{"compound": "amorphous InGaZnO4 of low density (5.24 g/cm³)", "system": "O atom (neighbours Zn at 1.87 Å (which has 3 O), Zn at 1.92 Å (4 O), Zn at 1.92 Å (4 O)), defect-free, quenched sample 8, 1 eV broadening, energy scale calibrated to ZnO's measured peak", "method": "r2SCAN with half a core hole", "remark": "such values missed their lab check; a learned potential made the glass", "O K-edge absorption onset at a cross section of 0.25 Mb [eV]": 531.15, "spectral centroid Ec of the oxygen K-edge absorption in the range 528 to 548 eV [eV]": 538.47, "energy of the 1st of 3 peaks in the oxygen K-edge X-ray absorption spectrum [eV]": 534.2, "energy of the 2nd of 3 peaks in the O K-edge XANES [eV]": 539.0, "oxygen K-edge NEXAFS peak position (3rd peak out of 3) [eV]": 544.2}